{"compound": "monoclinic LaCoBC", "space_group": "Cc", "method": "MACE-MPA-0 (machine-learned potential)", "formation energy per atom [eV per atom]": -0.4}
{"compound": "X1-LSO", "system": "substitutional gallium on the silicon site (Ga_Si), substituted fraction x = 1/4", "method": "CAM-B3LYP", "computed electronic gap between occupied and empty levels [eV]": 5.223, "total spin magnetic moment of the cell [Bohr magnetons]": 1, "max. atomic spin moment m_s [Bohr magnetons]": 0.589}
{"compound": "monoclinic Hf4Zr4C7N", "space_group": "Cm", "method": "DFT-HSE06", "N(E) within ~0.4 eV of E_F [states/eV per atom]": 0.122}
{"compound": "tetragonal LaYInGa", "space_group": "P4mm", "system": "(110) surface plane, 7.8 Å slab", "method": "DFT (LDA)", "electron work function [eV]": 3.7}